Simulation summary

According to r2SCAN+rVV10, ordered HgSe0.5S0.5 [I-42d, tetragonal] has a crystallographic density Dx of 7.81 g/cc.